First-principles data

Formula	Symmetry	System	Theory	Quadrupolar coupling constant CQ for nitrogen-14 [MHz]	Spin density integrated over the atom's Voronoi cell [electrons]
wurtzite AlN	P63mc	C on N's site next to Zr on Al's site, charge -1, spin 1/2, about Cs symmetry, nucleus: N with 3 Al at 1.84 to 1.88 Å and 1 Zr at 2.09 Å, 2.09 Å from the atom with the most spin, mean of 2 alike	DD-PBE0 on HSE06 geometries	-1.00	0.045